{"formula": "Ga3Al2N4P", "sg": "Cm", "xc": "r2SCAN meta-GGA", "enthalpy of formation [eV per atom]": -0.84}
{"formula": "Hf3ZrSe5Te3", "sg": "P3m1", "xc": "DFT-LDA", "remark": "doubtful: it includes the strain energy of another functional's geometry", "enthalpy of formation [eV per atom]": -1.13}
{"formula": "K6OPo2", "sg": "P-3m1, #164", "xc": "rev-vdW-DF2", "remark": "doubtful: it includes the strain energy of another functional's geometry", "enthalpy of formation [eV per atom]": -1.04}
{"formula": "Hg4Se3Te", "sg": "Cm, #8", "xc": "rev-vdW-DF2", "enthalpy of formation [eV per atom]": -0.11}
{"formula": "AlGaIn3N5", "sg": "R3m, #160", "xc": "WC", "remark": "doubtful: it includes the strain energy of another functional's geometry", "enthalpy of formation [eV per atom]": -0.46}
{"formula": "Cd5ZnSe2Te4", "sg": "P3m1, #156", "xc": "DFT (PBEsol)", "enthalpy of formation [eV per atom]": -0.43}
{"formula": "AlCaLa2", "sg": "P4/mmm, #123", "xc": "PBEsol+SOC", "remark": "doubtful: it includes the strain energy of another functional's geometry", "enthalpy of formation [eV per atom]": -0.09}
{"formula": "Au3Nb2Ta", "sg": "P4/mmm, #123", "xc": "SG4", "enthalpy of formation [eV per atom]": -0.13}